First-principles data

ZrNi2Zn3 (P6/mmm), neutral Zr-on-Zn antisite, 36-atom cell by r2SCAN (remark: doubtful: the cell, or its vacuum, may be too small for this result) -> mean radial shift ⟨Δr⟩ of the defect's first neighbours (negative if inward) 0.058 angstrom, largest displacement magnitude among host-lattice atoms 0.801 angstrom